Formula	Space group	System	Functional	Result
aluminium antimonide	F-43m	lattice Al atom given an initial recoil energy, PKA coordinated by 4 Sb, 144-atom supercell, 0 K, recoil direction [-1 -0.72 0.65], 11° from the direction to a bonded neighbor, impact parameter 0.5 Å with the Sb atom 2.6 Å ahead, single trajectory, PKA energy 18.8 eV	r²SCAN molecular dynamics	primary knock-on atom (PKA) kinetic energy E_k at a simulation time of 37.23 fs 1.68 eV; primary knock-on atom (PKA) kinetic energy E_k at a simulation time of 53.48 fs 4.80 eV; primary knock-on atom (PKA) kinetic energy E_k at a simulation time of 80.61 fs 4.01 eV; primary knock-on atom (PKA) kinetic energy E_k at a simulation time of 119.95 fs 3.67 eV; primary knock-on atom (PKA) kinetic energy E_k at a simulation time of 182.78 fs 1.53 eV; primary knock-on atom (PKA) kinetic energy E_k at a simulation time of 273.4 fs 0.07 eV
aluminium arsenide	F-43m	lattice Al atom given an initial recoil energy, PKA coordinated by 4 As, 144-atom supercell, 0 K, recoil direction [-1 -0.72 0.65], 11° from the direction to a bonded neighbor, impact parameter 0.5 Å with the As atom 2.4 Å ahead, single trajectory, PKA energy 22.6 eV	r²SCAN molecular dynamics	primary knock-on atom (PKA) kinetic energy E_k at a simulation time of 3.56 fs 21.01 eV; primary knock-on atom (PKA) kinetic energy E_k at a simulation time of 5.43 fs 18.09 eV; primary knock-on atom (PKA) kinetic energy E_k at a simulation time of 7.48 fs 12.54 eV; primary knock-on atom (PKA) kinetic energy E_k at a simulation time of 11.64 fs 2.29 eV; primary knock-on atom (PKA) kinetic energy E_k at a simulation time of 17 fs 6.07 eV; primary knock-on atom (PKA) kinetic energy E_k at a simulation time of 25.15 fs 5.58 eV